Calculated properties

- zinc-blende gallium(III) nitride (#216), tin-for-nitrogen substitution, 1-in-27 replacement: DFT (LDA) calculated widest gap near the Fermi level 0.796 eV, calculated gap between filled and empty levels 0.000 eV [experiment: undoped GaN (zincblende, F-43m): band gap = 3.3 eV (0 K, direct)]
- ordered CdS$_{0.4}$Se$_{0.4}$Te$_{0.2}$ (#119): DFT (r2SCAN) calculated widest gap near the Fermi level 0.933 eV, calculated gap between filled and empty levels 0.933 eV
- Al4PAs2Sb (R3m), Si substituting for Sb, 1 in 4: hybrid DFT (HSE06) calculated widest gap near the Fermi level 0.717 eV, calculated gap between filled and empty levels 0.000 eV
- BeZnO2 (Pmn21), under -2% of biaxial strain in the (001) plane (on the ordered crystal's own axes): WC calculated widest gap near the Fermi level 2.223 eV, calculated gap between filled and empty levels 2.223 eV
- ordered AgGa$_{0.5}$Al$_{0.5}$S$_{2}$ (#82), neutral vacant sulfur site, 32-atom supercell: HSE06@PBE calculated widest gap near the Fermi level 2.294 eV, calculated gap between filled and empty levels 2.294 eV
- YScSi$_{2}$O$_{7}$ (#5), neutral oxygen self-interstitial, 33-atom supercell: DFT (r2SCAN) calculated widest gap near the Fermi level 4.658 eV, calculated gap between filled and empty levels 4.658 eV
- ordered ZnS$_{0.5}$Se$_{0.5}$ (#115), cadmium-for-zinc substitution (next to 4 S), 1-in-16 replacement: DFT (LDA) calculated widest gap near the Fermi level 1.396 eV, calculated gap between filled and empty levels 1.396 eV
- ordered ZrGe$_{0.5}$Si$_{0.5}$O$_{4}$ (#82), neutral silicon-on-zirconium antisite (site 2 of 2), 24-atom supercell: WC calculated widest gap near the Fermi level 2.598 eV, calculated gap between filled and empty levels 2.598 eV
- alpha-tungstic oxide (#129): HSE06@PBE calculated widest gap near the Fermi level 2.170 eV, calculated gap between filled and empty levels 2.170 eV [experiment: WO3 (phase not stated): band gap = 2.8 eV (indirect, approximate)]
- ordered CdAs$_{0.5}$P$_{1.5}$ (#5), silver-for-cadmium substitution, 1-in-8 replacement: DFT (LDA) calculated widest gap near the Fermi level 0.506 eV, calculated gap between filled and empty levels 0.000 eV
- SnSi$_{5}$C$_{6}$ (#8), antimony-for-silicon substitution (site 1 of 5), 1-in-10 replacement: DFT (r2SCAN) calculated widest gap near the Fermi level 1.254 eV, calculated gap between filled and empty levels 0.000 eV
- ordered Ga$_{0.5}$Al$_{0.5}$N (#156), oxygen-for-nitrogen substitution (next to 4 Al), doped with 25% oxygen: hybrid DFT (HSE06) calculated widest gap near the Fermi level 1.764 eV, calculated gap between filled and empty levels 0.000 eV